DFT results

* Zn-Mo co-doped wurtzite GaN with 6.25% Zn and 2.08% Mo on the cation sites, stress-free, one quasi-random Ga44Zn3MoN48 cell, uniform polarization reversal through the layered hexagonal structure: r²SCAN (remark: the same calculation in r2SCAN+rVV10 missed its lab check; real films switch at far lower fields) intrinsic coercive field from the maximum slope of the switching path, forward 34.4 MV/cm, backward-switching intrinsic Ec, from the steepest gradient of the energy–polarization path 35.2 MV/cm
* bare InP(001)(2×4) mixed-dimer surface, reaction SiH4(g) → SiH3* + H* (dissociative adsorption; SiH3 goes to the P atom and H to the In atom) at the two atoms of one dimer (bare In and bare P), 2.77 nm² cell: r2SCAN+rVV10 (remark: this method missed its lab check on barriers) barrier height referenced to the adsorbed state 0.76 eV, relative energy of the transition state (zero = separated reactants) 0.54 eV, barrier for the reverse reaction 1.26 eV, overall barrier height, largest energy difference between any state and a later, higher one 0.76 eV
* diamond (carbon), interstitial iron, charge -2, no free-carrier scattering, 1e20 defects/cm³: HSE06 (partly with r2SCAN force constants) + T-matrix and Boltzmann transport (remark: the same calculation in r2SCAN missed its lab check on dopants that give free carriers; from a small supercell, whose images affect the defect strongly) mean phonon scattering rate at 4 THz due solely to defect-induced IFC changes 0.80 ns⁻¹, mean phonon scattering rate at 6 THz due solely to defect-induced IFC changes 4.6 ns⁻¹, mean phonon scattering rate at 8 THz due solely to defect-induced IFC changes 18 ns⁻¹, mean phonon scattering rate at 12 THz due solely to defect-induced IFC changes 120 ns⁻¹, mean phonon scattering rate at 16 THz due solely to defect-induced IFC changes 260 ns⁻¹, mean phonon scattering rate at 24 THz due solely to defect-induced IFC changes 200 ns⁻¹
* α-cristobalite SiO2(101) with 2.4 OSiMe3 and 2.4 OH per nm², F atom (bonded to C of the surface) of reacted ClF3 (split into CH3Cl (with CH3 from the slab, with no bond to the surface), CH3F (with CH3 from the slab, with no bond to the surface) and 2 × F (on Si)), coverage 0.61 per nm²: r2SCAN ΔSCF on r2SCAN+rVV10 geometries (remark: its lab check passed, but had no case like this; one of several forms of this termination; other products may be lower) BE(F 1s) relative to E_vac of the surface prior to adsorption (single-line experimental calibration) 691.59 eV
* Ir(111)-(2×2) with 0.25 ML of O in fcc sites, surface Ir atom (bonded to 9 Ir, and to S of the adsorbate; 1.2 Å below the adsorbate-free surface's top heavy atom) beside adsorbed atomic S, coverage 0.98 per nm²: RPBE ΔSCF on r2SCAN+rVV10 geometries Ir 4f7/2 BE (vs. EF, one-point calibration to experiment) 60.45 eV, binding energy offset of the iridium 4f7/2 photoemission peak from the substrate's own peak -0.36 eV
* BP (boron monophosphide) in F-43m, No. 216, Frank partial bounding an intrinsic stacking fault, Burgers vector 1/3⟨111⟩, line along ⟨110⟩, fault plane (111), core structure: 5/7 ring, with every atom fourfold, dipole array with cores 13 Å apart: r²SCAN (remark: not checked against measurements; the cell has little or no gap, so it may not be converged) most acute bond angle at the boron core 86 degrees, widest bond angle at the boron core 136 degrees
* Si3≡Si• center with its central Si replaced by N near the interface between Al2O3 and Si(001), 0.9 Å into the Si from interface 1, the upper (001) face of Si against Al2O3: r²SCAN (remark: one site in one model; not checked against measurements) passivation reaction energy (negative if exothermic) exchanging atoms with N2 molecules and Si (Fermi level at mid-gap of Si) -1.48 eV
* ZnInGaO4 in R3m, La on Zn's site, ordered model, charge +1, no free-carrier scattering, 1e20 defects/cm³, averaged over directions: PBEsol (partly with r2SCAN force constants) + T-matrix and Boltzmann transport (remark: the same calculation in r2SCAN missed its lab check on dopants that give free carriers; the defect's scattering is probably a little low; the real, disordered material conducts heat much less well; probably a little high, from the phonon mesh) reduction in lattice thermal conductivity at 300 K 40 %, excess thermal resistivity at 300 K 28 m K/kW
* gas-phase reaction Si(NMe2)3(OSiH3) → Si(NMe2)2(OSiH3) + NMe2: a collision-limit estimate on ωB97M-V//PBE0-D3(BJ) (remark: not checked against measurements) upper-bound log10 k(p→∞) at 200 °C, with k in s⁻¹ -26.9, upper-bound log10 k(p→∞) at 300 °C, with k in s⁻¹ -18.7, upper-bound log10 k(p→∞) at 400 °C, with k in s⁻¹ -12.9
* an O vacancy in a stack of monoclinic ZrO2(010) between TiN(001) electrodes with 5.5 more O per nm², 6.7 Å from the electrode's outer plane at interface 2, in the monoclinic ZrO2, at a site bonded to 3 Zr, 9.2×10¹³ per cm²: r²SCAN (remark: one site in one model) q at EF of the electrode 2 e, Bader electron transfer from the defect to the electrode 0.73, shortest Zr–Zr interatomic distance across the vacancy 3.70 Å
* aqueous [Fe(C6H4O2)(OH)(H2O)3] complex, distorted octahedral, sextet, ligand bound by 2 phenolic O; ligand, in any protonation state: catecholate: B3LYP-D4/C-PCM with no outer waters shortest bond length from Fe to the ligand's phenolic O 1.970 Å, longest bond length from Fe to the ligand's phenolic O 1.978 Å, Fe–O(hydroxo) bond length 1.914 Å, shortest Fe–O(water) distance 2.184 Å, Fe–H2O bond length (max) 2.260 Å
* gaseous SiCl3(Me-amd)⁺, doublet, cation of: trichloro(N,N'-dimethylacetamidinato)silane: ωB97X-D3(BJ) E_ZPE 3.739 eV
* Mo(C6H6)2 adsorbed on Si-terminated tetragonal MoSi2(112): r2SCAN+rVV10//rev-vdW-DF2 (remark: the same calculation in rev-vdW-DF2 missed its lab check) adsorption energy E_ads (negative = bound) -1.14 eV, formation energy with Mo(s), CH4(g) and H2(g) as reference states 14.88 eV
* reaction AlH(EtCp)* → AlH* + (EtCp)* on Al/Ir-terminated IrAl(110): r2SCAN+rVV10//rev-vdW-DF2 (remark: the same calculation in rev-vdW-DF2 missed its lab check) activation energy (Ea) relative to the adsorbed reactant state 0.50 eV
* CuAu-I Ga0.5Al0.5As, manganese replacing gallium, an ordered alloy: r²SCAN unpaired-spin count for q = 0 4, unpaired-spin count for q = -1 5, local magnetic moment on the Mn atom in charge state 0, within its PAW sphere 4.05 μB, local magnetic moment on the Mn atom in charge state -1, within its PAW sphere 4.24 μB
* an isolated pair of neutral S and Mo atoms, lowest electronic state found, classical scattering by the repulsive part of the potential, by centre-of-mass energy: scalar-relativistic ωB97M-V (remark: not checked against measurements) MTCS at 100 eV 3.82 Å², MTCS at 300 eV 2.36 Å², MTCS at 1000 eV 1.18 Å², MTCS at 3000 eV 0.568 Å²